Computed values

* θ-Al2O3 (C2/m), Hf on Al's site next to Si on Al's site, charge -2, Cs symmetry: RPBE at r²SCAN's lattice average distance between the defect Si atom and 3 neighboring O atoms 1.740 angstrom
* HfZrO4 (Pc), Si on Hf's site next to Si on Hf's site, polar orthorhombic phase, Hf and Zr in alternate (001) planes, charge 0, C1 symmetry: PBEsol at r²SCAN's lattice mean silicon–oxygen neighbour distance (3 neighbours), defect's Si lying closer to its nearest O, 96-site cell, single-k-point sampling 1.738 angstrom, mean distance from Si to 3 O neighbours for the defect's Si with the longer distance to its nearest O, 96-site cell, one k-point 1.751 angstrom